Calculated properties

crystal  system  theory  remark  shift of the valence band maximum on doping, referenced to the host atomic cores [eV]  retained spectral weight at the valence band maximum (VBM) [%]  Ga contribution to the valence band maximum [%]  host-core-aligned shift of the conduction band minimum (CBM) with doping [eV]  CBM spectral weight [%]  Ga share of the CB edge [%]
Ga-doped Zn$_{2}$SnO$_{4}$ (P$_{4122}$), 6.25% Ga_Zn, 1.5×10²¹ cm⁻³  periodic supercell, dopant charge state q = 0, site next to 6 O, undoped r2SCAN cell parameters, site point group 2, SOC not included  TASK on r2SCAN geometries  not checked against measurements; another form is close in energy, and other methods may prefer it  -0.094  92  0.1  -0.172  99  2.5